First-principles data

Task: estimate the r²SCAN+rVV10 result for the TeO₂(101) (paratellurite type)–Ag(111) interface.
Answer: metal–substrate distance 2.39 Å

Q: What does r²SCAN+rVV10 give for the Al₂O₃(100) (β-gallia structure)–Ag(001) interface?
A: The metal–substrate distance is 2.73 Å.

Q: What does r²SCAN+rVV10 give for the Ca-ended CaSnO₃(010) (orthorhombic perovskite type)–Cr(110) interface?
A: The metal–substrate distance is 1.33 Å.

Task: estimate the r²SCAN+rVV10 result for the Al₂O₃(112̄0) (corundum structure)–Ir(111) interface.
Answer: metal–substrate distance 1.97 Å

Task: estimate the r²SCAN+rVV10 result for the TiO₂(101) (rutile structure)–Ru(0001) interface.
Answer: metal–substrate distance 1.76 Å

Q: What does r²SCAN+rVV10 give for the LaScO₃(100) (orthorhombic perovskite type)–Mo(110) interface?
A: The metal–substrate distance is 1.65 Å.

Q: What does r²SCAN+rVV10 give for the VC(110) (rock salt type)–Na(110) interface?
A: The metal–substrate distance is 1.96 Å.

Task: estimate the r²SCAN+rVV10 result for the BaO-ended BaZrO₃(001) (cubic perovskite type)–Nb(110) interface.
Answer: metal–substrate distance 2.50 Å

Task: estimate the r²SCAN+rVV10 result for the LaGaO₃(120) (orthorhombic perovskite type)–Pt(111) interface.
Answer: metal–substrate distance 1.90 Å

Task: estimate the r²SCAN+rVV10 result for the TiO₂(100) (rutile structure)–Cu(001) interface.
Answer: metal–substrate distance 1.80 Å

Task: estimate the r²SCAN+rVV10 result for the B₂O₃(011̄1) (trigonal boria type)–Ni(001) interface.
Answer: metal–substrate distance 1.89 Å

Task: estimate the r²SCAN+rVV10 result for the NaTaO₃(001) (orthorhombic perovskite type)–W(110) interface.
Answer: metal–substrate distance 1.38 Å

Task: estimate the r²SCAN+rVV10 result for the LiTaO₃(112̄0) (lithium niobate type)–Cu(001) interface.
Answer: metal–substrate distance 1.67 Å

Task: estimate the r²SCAN+rVV10 result for the LiCl(001) (rock salt type)–Ru(0001) interface.
Answer: metal–substrate distance 2.75 Å

Task: estimate the r²SCAN+rVV10 result for Au(111) on BP(110) (zinc blende structure).
Answer: metal–substrate distance 2.18 Å

Q: What does r²SCAN+rVV10 give for the YF₃(010) (β-YF3 type)–Zn(0001) interface?
A: The metal–substrate distance is 2.81 Å.